transition-state theory on r2SCAN+rVV10 predicts that a single Cu adatom at an A-type step on Cu(111) with Ta in every other edge site (remark: this method missed its lab check on barriers; the added element's arrangement is assumed; only a scale, as the barrier is under 3 kT) has a terrace hopping rate per path at 25 °C of 1.4e+11 s⁻¹, a terrace hopping rate per path at 100 °C of 2.4e+11 s⁻¹, a terrace hopping rate per path at 250 °C of 4.4e+11 s⁻¹ and a terrace hopping rate per path at 400 °C of 6.1e+11 s⁻¹.